First-principles data

| Formula | Symmetry | Theory | Result |
|---|---|---|---|
| CoPt4 intermetallic | I4/m, #87 | r2SCAN+SOC | calculated VBM–CBM gap 0.00 eV |
| lutetium platinum germanide (LuPtGe3) | I4mm, #107 | DFT (LDA) | density of states within about 0.2 eV of the Fermi energy 0.306 states/eV per atom |
| CsH2N | P21/m, #11 | DFT-PBEsol | static dielectric constant 20.1 |
| ScTi2N | Cmmm | PET-MAD-S 1.6 (machine-learned potential) | bulk modulus B 117 GPa |